formula & system & method & remark & result \\
\hline
gaseous Co(CF3)(CO)4 & name: tetracarbonyl(trifluoromethyl)cobalt & G0W0@ωB97X-D3(BJ)//ωB97X-D3(BJ) & not checked against measurements & binding energy of occupied level 19, counted from the highest, with levels of like energy grouped 39.8 eV \\
gaseous W(CO)5(py) & name: pentacarbonyl(pyridine)tungsten & G0W0@ωB97X-D3(BJ)//ωB97X-D3(BJ) & not checked against measurements & binding energy of occupied level 19, counted from the highest, with levels of like energy grouped 17.2 eV; binding energy of occupied level 20, counted from the highest, with levels of like energy grouped 17.5 eV; binding energy of occupied level 21, counted from the highest, with levels of like energy grouped 18.2 eV; binding energy of occupied level 22, counted from the highest, with levels of like energy grouped 18.6 eV; binding energy of occupied level 23, counted from the highest, with levels of like energy grouped 18.9 eV; binding energy of occupied level 24, counted from the highest, with levels of like energy grouped 21.5 eV \\
gaseous NiCp & name: (cyclopentadienyl)nickel & G0W0@ωB97X-D3(BJ)//ωB97X-D3(BJ) & not checked against measurements & binding energy of occupied level 19, counted from the highest, with levels of like energy grouped 17.2 eV; binding energy of occupied level 20, counted from the highest, with levels of like energy grouped 17.6 eV; binding energy of occupied level 21, counted from the highest, with levels of like energy grouped 22.1 eV; binding energy of occupied level 22, counted from the highest, with levels of like energy grouped 26.5 eV \\
gaseous Mo(NtBu)2Cl2 & name: bis(tert-butylimido)dichloromolybdenum & G0W0@ωB97X-D3(BJ)//ωB97X-D3(BJ) & not checked against measurements & binding energy of occupied level 19, counted from the highest, with levels of like energy grouped 22.7 eV; binding energy of occupied level 20, counted from the highest, with levels of like energy grouped 23.3 eV; binding energy of occupied level 21, counted from the highest, with levels of like energy grouped 23.9 eV; binding energy of occupied level 22, counted from the highest, with levels of like energy grouped 27.1 eV \\